{"compound": "monoclinic HfO2", "space_group": "P21/c", "system": "interstitial N, net spin 0 μB at charge +3 and 1 μB at charge +2", "method": "HISS", "remark": "such values missed their lab check", "Franck–Condon energy E_FC in final charge state +3, from the ground-state geometry of initial charge state +2 [eV]": 1.45, "Huang-Rhys parameter for charge state +3, from the relaxed geometry of charge state +2": 34, "effective phonon energy ħΩ in charge state +3, along the +3/+2 configuration coordinate [meV]": 38, "Franck–Condon energy E_FC in final charge state +2, from the ground-state geometry of initial charge state +3 [eV]": 1.54, "Huang-Rhys parameter for charge state +2, from the relaxed geometry of charge state +3": 37, "effective phonon energy ħΩ in charge state +2, along the +3/+2 configuration coordinate [meV]": 37}